lanthanum copper fluoride LaCuF₆ in R3̄m | r²SCAN | net magnetic moment μ: 0.00 μ_B/atom
Lu₆MnTl₂ intermetallic in P6̄2m | r²SCAN | net magnetic moment μ: 0.05 μ_B/atom
barium zinc germanide BaZnGe in P6₃/mmc | r²SCAN | net magnetic moment μ: 0.00 μ_B/atom
aluminum chromium fluoride AlCrF₅ in C2/c | r²SCAN+U+rVV10 (remark: the magnetic order is undecided) | net magnetic moment μ: 0.57 μ_B/atom
LiGaO2 in I41/amd | PBE | net magnetic moment μ: 0.00 μ_B/atom
Ba5Mn2O7 in P-1 | r²SCAN+U | net magnetic moment μ: 0.00 μ_B/atom
ScNbBO in Pmmn | PBE | net magnetic moment μ: 0.00 μ_B/atom
strontium azide in I4/mmm | r²SCAN | net magnetic moment μ: 0.00 μ_B/atom
cesium ruthenium oxide CsRuO₃ in P6₃/mmc | r²SCAN | net magnetic moment μ: 0.00 μ_B/atom
Sc₄Zr₂Ru₂Al intermetallic in Immm | r²SCAN | net magnetic moment μ: 0.00 μ_B/atom
thallium yttrium sulfide Tl₅YS₄ in R3m | r²SCAN+rVV10 | net magnetic moment μ: 0.00 μ_B/atom
lithium tantalum boride LiTa₃B₆ in Amm2 | PBE | net magnetic moment μ: 0.00 μ_B/atom
MgZrNi2Sb2 in I-42d | r²SCAN | net magnetic moment μ: 0.00 μ_B/atom
NaTiH4 in P4/nbm | r²SCAN | net magnetic moment μ: 0.00 μ_B/atom
Lu₃NiPd₂In₃ intermetallic in P6̄2m | r²SCAN | net magnetic moment μ: 0.00 μ_B/atom
cobalt hexafluorozirconate in R3̄m | r²SCAN+U | net magnetic moment μ: 0.00 μ_B/atom